LDA (VWN) run on AlInPBi (space group Pmm2, orthorhombic) finished: density of states within about 0.2 eV of the Fermi level = 0.054 states/eV per atom